Calculated properties

| crystal | system | method | remark | result |
|---|---|---|---|---|
| formation of RhH(Me-amd)Cl(CO)2 from Rh(Me-amd)(CO)2 and HCl by gas-phase oxidative addition | Me-amd: N,N'-dimethylacetamidinate | ωB97X-D3(BJ) | - | activation entropy ΔS‡ at 298 K and 1 bar for the singlet pathway from isolated reactants -152.9 J/(mol K); zero-point vibrational energy contribution to the enthalpy of activation from separated reactants along the singlet path 2.1 kJ mol⁻¹ |
| gas-phase reaction HfCpCl3 + cyclo[OSiH2OSiH2OSiH2OSiH2] → Hf(OSiH2OSiH2OSiH2OSiH2(cyclo[CHCHCHCHCH]))Cl3 | second reactant: a molecular model of a siloxane ring of four Si; surface modeled: silica | ωB97X-D3(BJ) | another of the model's groups binds in the highest saddle, which may lie too low | activation entropy ΔS‡ at 298 K and 1 bar for the singlet pathway from isolated reactants -238.5 J/(mol K); zero-point vibrational energy contribution to the enthalpy of activation from separated reactants along the singlet path 3.1 kJ mol⁻¹ |
| gas-phase reaction HfCp2Cl2 + SiH(OSiH3)3 → Hf(Si(OSiH3)3)CpCl2 + CpH | second reactant: a molecular model of a hydride; surface modeled: silica | ωB97X-D3(BJ) | - | activation entropy ΔS‡ at 298 K and 1 bar for the singlet pathway from isolated reactants -215.9 J/(mol K); zero-point vibrational energy contribution to the enthalpy of activation from separated reactants along the singlet path 3.6 kJ mol⁻¹ |
| gas-phase formation of In(SiH3)F2 and SiH3F from InF3 and Si2H6 by silylation | - | ωB97X-D3(BJ) | - | activation entropy ΔS‡ at 298 K and 1 bar for the singlet pathway from isolated reactants -163.2 J/(mol K); zero-point vibrational energy contribution to the enthalpy of activation from separated reactants along the singlet path 6.5 kJ mol⁻¹ |
| gas-phase reaction of RhCl(CO) with CH3CH2I giving the oxidative-addition product Rh(C2H5)ClI(CO) | - | ωB97X-D3(BJ) | - | standard entropy of activation at 298 K (p° = 1 bar) on the triplet surface with respect to infinitely separated reactants -145.0 J/(mol K); ZPE correction to ΔH‡ (triplet surface, relative to separated reactants) -5.8 kJ mol⁻¹ |
| gas-phase ligand exchange between IrF6 and Al(CH3)2Cl to form IrClF5 and Al(CH3)2F | - | ωB97X-D3(BJ) | - | activation entropy at 298 K and 1 bar (from separated reactants, quartet path) -138.2 J/(mol K); zero-point contribution to the activation enthalpy (from separated reactants, quartet path) -4.3 kJ/mol |
| gas-phase abstraction pathway from HfI4 + SiH3 to HfI3 + SiH3I | - | ωB97X-D3(BJ) | - | entropy change from separated reactants to the transition state on the doublet potential energy surface at 298 K and 1 bar -159.5 J/(mol K); zero-point vibrational energy contribution to the enthalpy of activation from separated reactants along the doublet path 9.5 kJ mol⁻¹ |
| gas-phase formation of Nb(SiH3)I4 and HI from NbI5 and SiH4 by silylation | - | ωB97X-D3(BJ) | - | activation entropy ΔS‡ at 298 K and 1 bar for the singlet pathway from isolated reactants -152.9 J/(mol K); zero-point vibrational energy contribution to the enthalpy of activation from separated reactants along the singlet path 1.0 kJ mol⁻¹ |